Calculated properties

P2 on Ru(0001) by rev-vdW-DF2 (remark: a pose with a barely broken bond is lower; some starts fell apart, so it may be short-lived) => smallest bond length between P of the adsorbate and Ru of the surface 2.27 Å, d_P–P of the adsorbed species 2.21 Å